DFT results

polar o-phase (Pca21) Hf0.5Zr0.5O2 (011) film with 8 layers of metal ions and vacuum on both sides, polar axis c, Hf and Zr in alternate planes, with 1 × (O replaced by N on the positive face and O replaced by F on the negative face) per 37 Å² cell | one-shot HSE06 on r2SCAN+rVV10 orbitals and geometries (remark: not checked against measurements; the bare film is only metastable) | energy change from the bare film (per pair of charges put on the faces, taking up HF and NH3 and giving off H2O, negative if favorable) 0.025 eV | change in ionization potential relative to the bare film (from the bulk VBM, averaged over both surfaces) 0.22 eV